Simulation summary

Sc2Ti3O9 (Cmc2_1) / r²SCAN with the gap of HSE06, with independent particles / imaginary refractive index k of the film at 365 nm 0.00 / film n at 365 nm 2.34
TaAsSe (Immm) / r²SCAN+rVV10, with independent particles / imaginary refractive index k of the film at 365 nm 2.41 / film n at 365 nm 3.52
PaOs3B (P6_3/mmc) / r²SCAN+rVV10, with independent particles / imaginary refractive index k of the film at 365 nm 3.07 / film n at 365 nm 4.14
MnAlSi (Fdd2) / r²SCAN+rVV10 with the gap of HSE06, with independent particles / imaginary refractive index k of the film at 365 nm 2.43 / film n at 365 nm 4.04